First-principles data

formula	symmetry	system	theory	remark	result
FeIr<sub>3</sub>	Pm-3m, cubic	on the lattice of UIr3	r²SCAN+SOC	-	density of states within about 0.2 eV of the Fermi level 1.071 states/eV per atom; largest spin moment on one atom 3.482 μB; largest orbital moment on one atom, in size 0.092 μB
Co<sub>7</sub>V<sub>3</sub>	C2/m, monoclinic	+1% biaxial strain in the (100) plane	DFT-PBEsol	-	density of states within about 0.2 eV of the Fermi level 0.986 states/eV per atom; energy relative to the unstrained cell 3.216 meV/atom; mean in-plane stress, positive in tension 4.801 GPa
AgO<sub>6</sub>Sr<sub>2</sub>W	C2/m, monoclinic	+3.6% uniaxial strain along [001]	r²SCAN+rVV10	-	density of states within about 0.2 eV of the Fermi level 0.304 states/eV per atom
Co<sub>5</sub>Mn	Cmmm, orthorhombic	-	mBEEF	-	density of states within about 0.2 eV of the Fermi level 0.619 states/eV per atom; spin polarisation near the Fermi level -48.34 %; largest spin moment on one atom 3.382 μB
As<sub>3</sub>CsMg<sub>2</sub>Pb<sub>2</sub>	Pmmm, orthorhombic	-	TASK	-	density of states within about 0.2 eV of the Fermi level 0.077 states/eV per atom
STeTi	R-3m, rhombohedral	-	r²SCAN+rVV10	-	density of states within about 0.2 eV of the Fermi level 0.388 states/eV per atom
HfRh<sub>4</sub>Zr	F-43m, cubic	-	DFT-HSE06	-	density of states within about 0.2 eV of the Fermi level 0.837 states/eV per atom
AgAl3	P63/mmc	-	DFT-PBEsol	-	density of states within about 0.2 eV of the Fermi level 0.449 states/eV per atom
AlIn<sub>2</sub>N<sub>2</sub>Sb	P-3m1, trigonal	-	DFT-PBEsol	-	density of states within about 0.2 eV of the Fermi level 0.176 states/eV per atom
AlPt	P4/mmm, tetragonal	-	DFT-PBEsol	-	density of states within about 0.2 eV of the Fermi level 0.332 states/eV per atom; mean Fermi velocity 10.12 10⁵ m/s
Hg<sub>2</sub>Mn<sub>2</sub>STe<sub>3</sub>	Pmmm, orthorhombic	-	DFT-HSE06	-	density of states within about 0.2 eV of the Fermi level 0.177 states/eV per atom; spin polarisation near the Fermi level 15.81 %; largest spin moment on one atom 4.583 μB
Hf<sub>5</sub>In	Cmmm, orthorhombic	-	DFT-r2SCAN	-	density of states within about 0.2 eV of the Fermi level 1.012 states/eV per atom
La<sub>3</sub>MgO	Pm-3m, cubic	+2% uniaxial strain along [001]	DFT-r2SCAN	-	density of states within about 0.2 eV of the Fermi level 0.731 states/eV per atom; energy relative to the unstrained cell 2.571 meV/atom; uniaxial stress, positive in tension 1.573 GPa
MgRuNi2C	P4/mmm	-	AM05	-	density of states within about 0.2 eV of the Fermi level 0.323 states/eV per atom
mitrofanovite Pt<sub>3</sub>Te<sub>4</sub>	-	-	DFT-r2SCAN	-	density of states within about 0.2 eV of the Fermi level 0.307 states/eV per atom
GeMn<sub>4</sub>SiTa<sub>2</sub>	P4/mmm, tetragonal	-	DFT-r2SCAN	doubtful: it relaxed to a cell whose proportions differ from the given one's by over 8%	density of states within about 0.2 eV of the Fermi level 0.593 states/eV per atom; spin polarisation near the Fermi level 3.66 %; shear modulus (Hill average) 68.21 GPa; Young's modulus (Hill average) 144.4 GPa; elastic constant C11 123.1 GPa; elastic constant C12 -13.39 GPa
Ir<sub>2</sub>Ni	P-3m1, trigonal	+0.75% biaxial strain in the (11-20) plane	HSE12s	-	density of states within about 0.2 eV of the Fermi level 0.682 states/eV per atom; mean Fermi velocity 6.460 10⁵ m/s; energy relative to the unstrained cell 3.268 meV/atom; mean in-plane stress, positive in tension 5.239 GPa
Hf2Co7	C2/m	-	DFT-r2SCAN	-	density of states within about 0.2 eV of the Fermi level 0.993 states/eV per atom; spin polarisation near the Fermi level -60.46 %; largest spin moment on one atom 1.733 μB
EuSrTi2O6	I-42m	-1.5% biaxial strain in the (001) plane	PBEsol+SOC	-	density of states within about 0.2 eV of the Fermi level 0.793 states/eV per atom; largest spin moment on one atom 6.373 μB; largest orbital moment on one atom, in size 0.559 μB
ZnSbAs	P3m1	-4.5% biaxial strain in the (0001) plane, other dimensions held	LAK	-	density of states within about 0.2 eV of the Fermi level 0.313 states/eV per atom; mean Fermi velocity 10.80 10⁵ m/s
L21 AlNbRu<sub>2</sub>	-	-	DFT-PBEsol	-	density of states within about 0.2 eV of the Fermi level 0.085 states/eV per atom; shear modulus (Hill average) 125.4 GPa; Young's modulus (Hill average) 322.0 GPa; elastic constant C11 427.3 GPa; elastic constant C12 159.8 GPa; elastic constant C44 120.0 GPa
CoCu<sub>3</sub>Pt<sub>2</sub>	Pmmm, orthorhombic	-	r²SCAN-L	-	density of states within about 0.2 eV of the Fermi level 0.563 states/eV per atom; spin polarisation near the Fermi level -36.09 %; largest spin moment on one atom 1.926 μB
Mo3Mg	Pm-3n	on the lattice of Mo3Zn	DFT-HSE06	-	density of states within about 0.2 eV of the Fermi level 0.666 states/eV per atom; shear modulus (Hill average) 90.44 GPa; Young's modulus (Hill average) 242.3 GPa; elastic constant C11 452.3 GPa; elastic constant C12 151.7 GPa; elastic constant C44 63.56 GPa
sudovikovite (PtSe<sub>2</sub>)	-	+3.6% shear strain between [1-100] and [11-20]	r²SCAN+rVV10	-	density of states within about 0.2 eV of the Fermi level 0.138 states/eV per atom; energy relative to the unstrained cell 5.229 meV/atom; shear stress 2.174 GPa
V2Ta2Mo3	C2/m	-	LAK	-	density of states within about 0.2 eV of the Fermi level 0.709 states/eV per atom
Pt<sub>3</sub>Sb<sub>4</sub>Sr<sub>2</sub>Zr	P-4m2, tetragonal	-	TM	-	density of states within about 0.2 eV of the Fermi level 0.447 states/eV per atom
HfMoPdTi	P4mm, tetragonal	-	DFT-PBEsol	-	density of states within about 0.2 eV of the Fermi level 0.651 states/eV per atom; mean Fermi velocity 3.688 10⁵ m/s
Ge<sub>2</sub>Ni<sub>2</sub>PdRh	P4mm, tetragonal	-	vdW-DF-cx	-	density of states within about 0.2 eV of the Fermi level 0.398 states/eV per atom
As<sub>2</sub>PdY	P4/nmm, tetragonal	-	DFT-PBEsol	-	density of states within about 0.2 eV of the Fermi level 0.729 states/eV per atom; shear modulus (Hill average) 43.05 GPa; Young's modulus (Hill average) 112.5 GPa; elastic constant C11 151.1 GPa; elastic constant C12 70.06 GPa; elastic constant C13 71.53 GPa
CFe<sub>2</sub>RuZn	P4/mmm, tetragonal	+1.2% uniaxial strain along [001]	PBEsol+SOC	-	density of states within about 0.2 eV of the Fermi level 0.672 states/eV per atom; largest spin moment on one atom 1.877 μB; largest orbital moment on one atom, in size 0.059 μB
AlMg<sub>2</sub>Sc	I4/mmm, tetragonal	on the lattice of Mg2ScZn	v2-sregTM	-	density of states within about 0.2 eV of the Fermi level 0.555 states/eV per atom
F<sub>4</sub>Nb	I4/mmm, tetragonal	+2% biaxial strain in the (001) plane	HSE06+D3(BJ)	-	density of states within about 0.2 eV of the Fermi level 0.281 states/eV per atom; energy relative to the unstrained cell 10.69 meV/atom; mean in-plane stress, positive in tension 6.021 GPa